First-principles data

crystal, symmetry, functional, lowest optical phonon at the zone centre (negative if imaginary) [cm⁻¹]
Ca2TiMoO6, No. 123, CHGNet 0.3.0 (machine-learned potential), -183.0